{"formula": "Si-O bond breaking by H3PO4(aq) in SiO2 modeled as a SiF3-OSi(OH)F2 cluster", "case": "associative attack at 1 molar etchant, with 3 more water molecules included explicitly", "xc": "LC-ωPBE-D3(BJ)/SMD//B3LYP-D4", "remark": "this method missed its lab check; the change with temperature is unreliable", "log₁₀(k_TST/s⁻¹) per bond (80 °C, [etchant] = 1 M)": 5.3, "log₁₀(k_TST/s⁻¹) per bond (160 °C, [etchant] = 1 M)": 4.8}
{"formula": "aqueous cleavage of the B-O bond of B(OH)2-OSi(OH)3 (a cluster model of borosilicate glass) by OH⁻ with N(CH3)4⁺", "case": "1 M pre-complexed etchant, +3 explicit H2O, associative route", "xc": "PBE0-D3(BJ)/SMD//B3LYP-D4", "remark": "this method missed its lab check; the change with temperature is unreliable", "base-10 logarithm of the per-bond Eyring rate in s⁻¹ at 80 °C and a pre-associated etchant concentration of 1 mol L⁻¹": 6.8}
{"formula": "aqueous cleavage of the B-O bond of B(OH)2-OSi(OH)3 (a cluster model of borosilicate glass) by water (helped by F⁻)", "case": "associative attack at 1 molar etchant, with 3 more water molecules included explicitly", "xc": "LC-ωPBE-D3(BJ)/SMD//B3LYP-D4", "remark": "this method missed its lab check; the change with temperature is unreliable", "log₁₀(k_TST/s⁻¹) per bond (80 °C, [etchant] = 1 M)": 4.2}
{"formula": "HF2⁻-mediated Nb–O bond scission in the Nb2O5 model cluster NbO(OH)2-ONbO(OH)2 in water", "case": "3 additional explicit H₂O, etchant at 1 mol L⁻¹, path starting with binding of the new group at the metal center", "xc": "PBE0-D3(BJ)/SMD//B3LYP-D4", "remark": "this method missed its lab check; the change with temperature is unreliable; the metal has fewer neighbors than in many solids, so may react far more easily than its film; the metal may hold too few waters; ωB97M-V's barriers on metals are below measured ones; forms with a further bridge, which can be much lower, were left out", "log₁₀(k_TST/s⁻¹) per bond (80 °C, [etchant] = 1 M)": 8.0}
{"formula": "Si–O bond scission by the F⁻ ion in water for the SiH3–OSiH3 cluster model of hydrogen silsesquioxane (HSQ)", "case": "associative attack at 1 molar etchant, with 3 more water molecules included explicitly", "xc": "r2SCAN-D4/SMD//B3LYP-D4", "remark": "this method missed its lab check; the change with temperature is unreliable; rough, as its top isn't a saddle", "log₁₀(k_TST/s⁻¹) per bond (80 °C, [etchant] = 1 M)": 2.3}
{"formula": "the aqueous cleavage of the Si-Ge bond of SiH2(GeH3)-GeH3 (a cluster model of SiGe) by HF with H3O⁺", "case": "3 further explicit waters, etchant at 1 mol/L, its parts already together, direct path with no adduct", "xc": "PBE0-D3(BJ)/SMD//B3LYP-D4", "remark": "this method missed its lab check; the change with temperature is unreliable; ωB97M-V's barriers for Ge and SiGe are far above those from measured etch rates", "base-10 logarithm of the per-bond Eyring rate in s⁻¹ at 80 °C and a pre-associated etchant concentration of 1 mol L⁻¹": -7.8}
{"formula": "acetic acid attack in water that cleaves the Si–O bond of a Si(OH)3-OSiH3 cluster used to model SiO2", "case": "associative attack at 1 molar etchant, with 3 more water molecules included explicitly", "xc": "PBE0-D3(BJ)/SMD//B3LYP-D4", "remark": "this method missed its lab check; the change with temperature is unreliable", "log₁₀(k_TST/s⁻¹) per bond (80 °C, [etchant] = 1 M)": -0.3}
{"formula": "Ge–H bond scission by HF2⁻(aq) in the Ge(GeH3)(OH)2-H cluster model of germanium", "case": "associative attack at 1 molar etchant, with 3 more water molecules included explicitly", "xc": "LC-ωPBE-D3(BJ)/SMD//B3LYP-D4", "remark": "this method missed its lab check; the change with temperature is unreliable; ωB97M-V's barriers for Ge and SiGe are far above those from measured etch rates", "log₁₀(k_TST/s⁻¹) per bond (80 °C, [etchant] = 1 M)": -6.8}
{"formula": "HF-aided reaction of SiF3-N(SiH3)2 (SiN cluster model) with liquid water to break the Si-N bond", "case": "associative attack at 1 molar etchant, with 3 more water molecules included explicitly", "xc": "LC-ωPBE-D3(BJ)/SMD//B3LYP-D4", "remark": "this method missed its lab check; the change with temperature is unreliable; a structure keeps a stray imaginary mode; ωB97M-V's Si-N barriers are far below those from measured etch rates", "log₁₀(k_TST/s⁻¹) per bond (80 °C, [etchant] = 1 M)": 2.2}
{"formula": "solution-phase oxidation by HO2⁻ of the Ge–Si linkage in GeHF2–SiH3 (a cluster mimicking SiGe, with water as solvent)", "case": "1 M etchant, +3 explicit H2O, multi-step oxidation", "xc": "LC-ωPBE-D3(BJ)/SMD//B3LYP-D4", "remark": "this method missed its lab check; the change with temperature is unreliable; ωB97M-V's barriers for Ge and SiGe are far above those from measured etch rates", "log₁₀(k_TST/s⁻¹) per bond (80 °C, [etchant] = 1 M)": 2.0}
{"formula": "the aqueous oxidation of the Ge-Si bond of GeH2(SiH3)-SiH3 (a cluster model of SiGe) by H2O2 with NH3", "case": "3 further explicit waters, etchant at 1 mol/L, its parts already together, multistep oxidation", "xc": "r2SCAN-D4/SMD//B3LYP-D4", "remark": "this method missed its lab check; the change with temperature is unreliable; the vibrations don't confirm a saddle; ωB97M-V's barriers for Ge and SiGe are far above those from measured etch rates", "base-10 logarithm of the per-bond Eyring rate in s⁻¹ at 80 °C and a pre-associated etchant concentration of 1 mol L⁻¹": 0.2}
{"formula": "silicon nitride wet-etch step in which aqueous HF with acetic acid breaks the Si-N bond of the model cluster SiF3-N(SiH3)2", "case": "1 M pre-complexed etchant, +3 explicit H2O, associative route", "xc": "r2SCAN-D4/SMD//B3LYP-D4", "remark": "this method missed its lab check; the change with temperature is unreliable; ωB97M-V's Si-N barriers are far below those from measured etch rates", "base-10 logarithm of the per-bond Eyring rate in s⁻¹ at 80 °C and a pre-associated etchant concentration of 1 mol L⁻¹": 7.4}
{"formula": "Ga(OH)2(H2O)–SbH2 + H2O (aqueous Ga–Sb cleavage, GaSb cluster model)", "case": "extra explicit H2O: 3, medium: pure water, reaction: hydrolysis", "xc": "ωB97M-V/C-PCM//B3LYP-D4", "remark": "this method missed its lab check; the change with temperature is unreliable; the metal has fewer neighbors than in many solids, so may react far more easily than its film; the metal may hold too few waters; ωB97M-V's barriers on metals are below measured ones", "base-10 logarithm of the per-bond Eyring rate (s⁻¹) in neat water at 80 °C": -4.8, "base-10 logarithm of the per-bond Eyring rate (s⁻¹) in neat water at 160 °C": -2.6}
{"formula": "water-induced Si–Si bond scission in the SiH2(OH)-SiF3 cluster model of silicon in aqueous solution", "case": "associative pathway in pure water, 3 extra explicit H2O", "xc": "PBE0-D3(BJ)/SMD//B3LYP-D4", "remark": "this method missed its lab check; the change with temperature is unreliable", "base-10 logarithm of the per-bond Eyring rate (s⁻¹) in neat water at 80 °C": 3.7, "base-10 logarithm of the per-bond Eyring rate (s⁻¹) in neat water at 160 °C": 3.9}
{"formula": "the aqueous cleavage of the Si-C bond of SiF3-CH3 (a cluster model of a low-k organosilicate) by HF2⁻", "case": "no further explicit waters, etchant at 1 mol/L, associative path", "xc": "DLPNO-CCSD(T)/CBS//B3LYP-D4 plus ωB97M-V/SMD solvation", "remark": "this method missed its lab check; the change with temperature is unreliable; with so few waters the separated reactants lie too high, so the etchant seems too reactive", "log₁₀(k_TST/s⁻¹) per bond (80 °C, [etchant] = 1 M)": -5.7}
{"formula": "solution-phase Si-Si bond oxidation of Si(OH)3-SiH3 (Si cluster model, oxidizer: HOCl, solvent: water)", "case": "3 extra explicit waters, c(etchant) = 1 mol/L, oxidation in one step", "xc": "LC-ωPBE-D3(BJ)/SMD//B3LYP-D4", "remark": "this method missed its lab check; the change with temperature is unreliable", "log₁₀(k_TST/s⁻¹) per bond (80 °C, [etchant] = 1 M)": -0.4}
{"formula": "aqueous-phase cleavage of the Si(OH)2-Si backbond by HF on an edge of the H-capped Si10 cage model of Si(100)", "case": "associative attack at 1 molar etchant, with 3 more water molecules included explicitly", "xc": "ωB97M-V/C-PCM//B3LYP-D4", "remark": "this method missed its lab check; the change with temperature is unreliable; the vibrations don't confirm a saddle", "log₁₀(k_TST/s⁻¹) per bond (80 °C, [etchant] = 1 M)": 0.7}
{"formula": "the aqueous cleavage of the Si-O bond of Si(OH)2F-OSiH3 (a cluster model of SiO2) by acid hydrolysis with H3O⁺", "case": "no further explicit waters, etchant at 1 mol/L, associative path", "xc": "ωB97M-V/C-PCM//B3LYP-D4", "remark": "this method missed its lab check; the change with temperature is unreliable; with so few waters the separated reactants lie too high, so the etchant seems too reactive", "log₁₀(k_TST/s⁻¹) per bond (80 °C, [etchant] = 1 M)": 1.6, "log₁₀(k_TST/s⁻¹) per bond (160 °C, [etchant] = 1 M)": 2.6}
{"formula": "aqueous cleavage of the B-O bond of B(OH)2-OPO(OH)2 (a cluster model of borophosphosilicate glass) by water (helped by H3PO4)", "case": "associative attack at 1 molar etchant, with 3 more water molecules included explicitly", "xc": "LC-ωPBE-D3(BJ)/SMD//B3LYP-D4", "remark": "this method missed its lab check; the change with temperature is unreliable", "log₁₀(k_TST/s⁻¹) per bond (80 °C, [etchant] = 1 M)": 7.5, "log₁₀(k_TST/s⁻¹) per bond (160 °C, [etchant] = 1 M)": 6.9}
{"formula": "H2PO4⁻-mediated Si–O bond scission in the SiO2 model cluster Si(OH)2F-OSiH3 in water", "case": "associative attack at 1 molar etchant, with 3 more water molecules included explicitly", "xc": "LC-ωPBE-D3(BJ)/SMD//B3LYP-D4", "remark": "this method missed its lab check; the change with temperature is unreliable", "log₁₀(k_TST/s⁻¹) per bond (80 °C, [etchant] = 1 M)": 4.4, "log₁₀(k_TST/s⁻¹) per bond (160 °C, [etchant] = 1 M)": 4.1}
{"formula": "OH⁻-induced Si–C bond scission in Si(OH)F2–CH3 (low-k OSG cluster model) in aqueous solution", "case": "associative attack at 1 molar etchant, with 3 more water molecules included explicitly", "xc": "r2SCAN-D4/SMD//B3LYP-D4", "remark": "this method missed its lab check; the change with temperature is unreliable", "log₁₀(k_TST/s⁻¹) per bond (80 °C, [etchant] = 1 M)": -7.0}
{"formula": "the aqueous cleavage of the B-O bond of [B(OH)F2-OSiH3]⁻ (a cluster model of borosilicate glass) by water (helped by H3PO4)", "case": "3 further explicit waters, etchant at 1 mol/L, dissociative path", "xc": "ωB97M-V/C-PCM//B3LYP-D4", "remark": "this method missed its lab check; the change with temperature is unreliable", "log₁₀(k_TST/s⁻¹) per bond (80 °C, [etchant] = 1 M)": 0.6, "log₁₀(k_TST/s⁻¹) per bond (160 °C, [etchant] = 1 M)": 1.1}
{"formula": "aqueous cleavage of the Ti-N bond of Ti(OOH)(OH)2-NHTi(OH)3 (a cluster model of titanium nitride in peroxide) by F⁻", "case": "3 additional explicit H₂O, etchant at 1 mol L⁻¹, path starting with binding of the new group at the metal center", "xc": "ωB97M-V/C-PCM//B3LYP-D4", "remark": "this method missed its lab check; the change with temperature is unreliable; the metal has fewer neighbors than in many solids, so may react far more easily than its film; the metal may hold too few waters; ωB97M-V's barriers on metals are below measured ones; forms with a further bridge, which can be much lower, were left out", "log₁₀(k_TST/s⁻¹) per bond (80 °C, [etchant] = 1 M)": 6.9}
{"formula": "H3PO4-assisted hydrolysis of the Ge–Si bond in the SiGe cluster model Ge(SiH3)(OH)2-SiH3 in aqueous solution", "case": "adduct-free direct pathway, 1 M etchant, 3 added explicit waters", "xc": "ωB97M-V/C-PCM//B3LYP-D4", "remark": "this method missed its lab check; the change with temperature is unreliable; a lower path may exist; ωB97M-V's barriers for Ge and SiGe are far above those from measured etch rates", "log₁₀(k_TST/s⁻¹) per bond (80 °C, [etchant] = 1 M)": -17.6, "log₁₀(k_TST/s⁻¹) per bond (160 °C, [etchant] = 1 M)": -14.1}